With DD-PBE0 on HSE06 geometries, we obtain for the Si–vacancy complex (SiGa–VGa) in InGaZnO<sub>4</sub> (IGZO) in P2/m (Ga and Zn ordered in rows, charge -1, spin 1/2, about C1 symmetry, nucleus: In with 6 O at 2.09 to 2.29 Å, 4.83 Å from the atom with the most spin) (remark: this charge is never the stable one; the isotropic part lacks core polarization) an isotropic part of the ¹¹⁵In hyperfine interaction of -11.8 MHz and an anisotropic ¹¹⁵In hyperfine interaction constant b (A∥ = a + 2b) of 0.41 MHz. With r2SCAN on HSE06 geometries, we obtain for a vacancy of In in bixbyite In2O3 in Ia-3 (charge -2, spin 1/2, on the In site with 6 O at a mean 2.19 Å, about C1 symmetry, nucleus: In with 6 O at 2.13 to 2.23 Å, 4.71 Å from the atom with the most spin) (remark: this charge is never the stable one; the isotropic part lacks core polarization) an isotropic part of the ¹¹⁵In hyperfine interaction of -26.3 MHz and an anisotropic ¹¹⁵In hyperfine interaction constant b (A∥ = a + 2b) of 1.03 MHz.